crystal & symmetry & case & functional & remark & result \\
\hline
CuMnBiSe3 & P2_1/m, No. 11 & (010) facet, 3.9 Å slab & HSE06 & not the ground state & total magnetic moment per atom 0.83 μB/atom \\
AlInGa10P8As4 & Cm, No. 8 & - & SevenNet-0 (machine-learned potential) & - & heat of formation -0.40 eV atom⁻¹ \\
GdSn2 & Cmcm, No. 63 & (010) facet, 8.1 Å slab & r²SCAN & - & surface energy 1.00 J/m² \\
MgAl2B6 & P6/mmm, No. 191 & (10-10) facet, 13.6 Å slab & HSE06 & - & D(E) averaged from about 0.2 eV below to about 0.2 eV above E_F 0.131 states/eV per atom \\
CaMgW2O8 & I-4, No. 82 & - & PBEsol & - & volume per atom 11.8 Å³ per atom \\
beta-strontium orthosilicate & - & Ge dopant on an O site (Ge_O) (site 3 of 4), 1 out of 16 & rSCAN & doubtful: it includes the strain energy of another functional's geometry & substitution energy E_sub 9.01 eV \\
ZrSnS4 & Pmc2_1, No. 26 & 2D sheet, 1 layer thick & HLE17 & - & electron affinity χ 7.51 eV \\
CrNiN2 & I-42d, No. 122 & - & PBEsol & doubtful & heat of formation -0.29 eV atom⁻¹ \\